Crystal & Space group & Theory & Calculated E_gap [eV] \\
\hline
MnVO4 & Pmn21 & PBE+U & 0.7 \\